DFT results

Q: What does HSE12s give for CoNi$_2$Cu (space group P4/mmm) (remark: doubtful: the cells may be in different spin or electronic states, so their differences needn't come from the stated change)?
A: The density of states within about 0.2 eV of the Fermi level is 0.279 states/eV per atom, the spin polarisation near the Fermi level is -27.54 % and the largest spin moment on one atom is 2.031 μB.

Q: What does HSE give for MnFe$_7$ (space group I4/mmm)?
A: The density of states within about 0.2 eV of the Fermi level is 0.372 states/eV per atom, the spin polarisation near the Fermi level is -49.16 % and the largest spin moment on one atom is 3.580 μB.

Task: estimate the GGA-PBEsol result for the Cs$_2$TaBr$_6$(110) surface (space group Fm-3m) (15.1 Å thick layer).
Answer: density of states within about 0.2 eV of the Fermi level 1.123 states/eV per atom

Task: estimate the GGA-PBEsol result for the TaMo$_3$CN(100) surface (space group Imm2) (8.5 Å thick layer).
Answer: density of states within about 0.2 eV of the Fermi level 0.638 states/eV per atom

Task: estimate the r2SCAN+D3(BJ)-ATM result for the V$_4$C$_3$(10-11) surface (space group R-3m) (10.0 Å thick layer).
Answer: density of states within about 0.2 eV of the Fermi level 0.533 states/eV per atom

Task: estimate the MVS result for the TiBi$_2$(101) surface (space group I4/mcm) (6.7 Å thick layer).
Answer: density of states within about 0.2 eV of the Fermi level 0.642 states/eV per atom

Task: estimate the r²SCAN result for ZrAuCu (space group P-6m2).
Answer: density of states within about 0.2 eV of the Fermi level 0.585 states/eV per atom and mean Fermi velocity 4.612 10⁵ m/s

Q: What does r²SCAN give for the (11-20) surface of Ba2Au3 (space group R-3m) (11.9 Å film)?
A: The density of states within about 0.2 eV of the Fermi level is 0.515 states/eV per atom.

Task: estimate the HSE result for the (100) surface of TaPt5 (space group C2/m) (12.6 Å film).
Answer: density of states within about 0.2 eV of the Fermi level 0.526 states/eV per atom

Task: estimate the r²SCAN result for Co4ZnGa3 (space group P4/mmm).
Answer: density of states within about 0.2 eV of the Fermi level 0.343 states/eV per atom, shear modulus (Hill average) 103.1 GPa, Young's modulus (Hill average) 263.4 GPa, elastic constant C11 292.6 GPa, elastic constant C12 152.8 GPa and elastic constant C13 148.8 GPa

Q: What does HSE give for ZrTiNb2N4 (space group P3m1)?
A: The density of states within about 0.2 eV of the Fermi level is 0.216 states/eV per atom.

Q: What does HSE give for the TiNiGe$_2$(101) surface (space group P4/nmm) (10.1 Å thick layer)?
A: The density of states within about 0.2 eV of the Fermi level is 0.438 states/eV per atom.